DFT results

| Crystal | Symmetry | System | Functional | Remark | Result |
|---|---|---|---|---|---|
| Se4SnTl2Zn | I-42m | Cd substituting for Zn (CdZn), on 1 of 4 sublattice sites | r2SCAN | - | cell length a 8.168 Å; c-axis length 6.722 Å; average nearest-neighbor distance at the 4-coordinate dopant site 2.689 Å; ΔV/V (per-atom volumes) 1.107 % |
| In3PAs2 | P3m1 | neutral In vacancy (site 3 of 6), 48-atom cell, from the pure elements | SCAN+rVV10 | doubtful: it includes the strain energy of another functional's geometry | defect formation enthalpy ΔH_f 3.59 eV |
| hafnium ditelluride | P-3m1 | neutral vacant Hf site (VHf), -2.4% biaxial strain in the (0001) plane, 27-atom supercell | rev-vdW-DF2 | - | mean outward relaxation of the nearest neighbours around the defect -0.026 Å; largest displacement magnitude among host-lattice atoms 0.045 Å |
| Co2CuNb | Fm-3m | (110)-oriented surface, 8.2 Å thick film | r2SCAN | - | computed bandgap energy 0.00 eV |
| AgGe2La2Pd | P-6m2 | - | HISS | - | computed bandgap energy 0.00 eV |
| At2Cl2Cs2Sn | I4/mmm | Bi substituting for Sn (BiSn), on 1 of 5 sublattice sites | r²SCAN+D3(BJ) | doubtful | substitution energy 1.46 eV |
| BaPtTe | P63/mmc | (11-20) surface, 6.9 Å film | PBEsol | - | conduction band minimum below the vacuum level 3.22 eV |
| LaRh2B2N | I4/mmm | neutral La vacancy, 30-atom cell, from the pure elements | r²SCAN+SOC | doubtful: it includes the strain energy of another functional's geometry | defect formation enthalpy ΔH_f 4.63 eV |
| Cd2HgSSe2 | P3m1 | - | PET-OMat-S (machine-learned potential) | without LO-TO splitting | ω_max(Γ) 237 cm⁻¹ |
| Ti4Mo | P-1 | neutral Ti-on-Mo antisite, 30-atom cell | PBEsol | - | near-Fermi-level density of states (DOS, window half-width ≈ 0.4 eV) 1.513 states/eV per atom |
| rock-salt SnSe | Fm-3m | Co substituting for Sn, 3.7% Co | PBEsol | doubtful | M_tot per cell 2.921 Bohr magnetons |
| ordered In0.375Ga0.25Al0.375P | Pm | - | PBEsol | doubtful | static relative permittivity 12.3 |
| CrCu2Na2Te4 | C2/m | - | r²SCAN+rVV10 | - | cell volume per atom 24.0 Å^3/atom |
| Ru5W | P-62m | (10-10)-oriented surface, 8.2 Å thick film | HSE12s | - | near-Fermi-level density of states (DOS, window half-width ≈ 0.2 eV) 0.936 states/eV per atom |
| Hg5SeTe5Zn | P1 | - | MN15 | doubtful: the k-mesh, or the interpolation on it, may be too coarse | computed maximum bandgap in the neighbourhood of the Fermi energy 1.457 eV; computed energy gap between occupied and unoccupied states 1.457 eV |
| La5Si2Te | Fmmm | neutral vacant La site (VLa) (site 2 of 3), 32-atom cell, chemical potentials of the pure elements | PBEsol | - | defect formation enthalpy ΔH_f 1.46 eV |
| CaSnZn | F-43m | neutral vacant Zn site (VZn), 24-atom supercell | r²SCAN+SOC | - | near-Fermi-level density of states (DOS, window half-width ≈ 0.4 eV) 0.250 states/eV per atom |
| Se8Sn3V | P-3m1 | - | LDA | - | near-Fermi-level density of states (DOS, window half-width ≈ 0.4 eV) 0.564 states/eV per atom; spin polarisation of the electronic states near the Fermi level 33.58 %; maximum local spin moment 1.010 Bohr magnetons |
| Ir2Ti3Zn3 | P-62m | (10-10)-oriented surface, 18.1 Å thick film | MACE-MPA-0 (machine-learned potential) | - | E_surf 2.04 J/m^2 |
| Au3Yb | Pmmn | (001)-oriented surface, 10.4 Å thick film | HSE06 | doubtful: it includes the strain energy of another functional's geometry | E_surf 0.80 J/m^2 |
| HfPt8 | I4/mmm | neutral vacant Pt site (VPt) (next to 1 Hf and 11 Pt), 27-atom supercell | HSE06 | - | near-Fermi-level density of states (DOS, window half-width ≈ 0.4 eV) 0.622 states/eV per atom |
| P2SrTl2 | C2/m | - | PBEsol | - | near-Fermi-level density of states (DOS, window half-width ≈ 0.4 eV) 0.082 states/eV per atom |
| AuGa5Te8 | C2 | Sb substituting for Te (SbTe) (site 2 of 4), on 1 of 16 sublattice sites | HSE06 | - | substitution energy 1.24 eV |
| orthorhombic zinc silicon nitride | - | Se substituting for Si (SeSi), on 1 of 8 sublattice sites | HSE06 | - | computed maximum bandgap in the neighbourhood of the Fermi energy 2.678 eV; computed energy gap between occupied and unoccupied states 2.678 eV |